{"formula": "oxygen vacancy (V_O) close to the interface between amorphous ZrO₂ and amorphous Al₂O₃", "case": "z = 0.1 Å into amorphous Al₂O₃, with z = 0 at interface 1", "xc": "HSE06", "remark": "one site in one model; a metastable level; this method missed its lab check", "E(+1/0) − EV, with EV of amorphous ZrO₂ [eV]": 3.48}